[r2SCAN] Cu2HgSnS2Se2 (Fmm2): enthalpy of formation = -0.36 eV/atom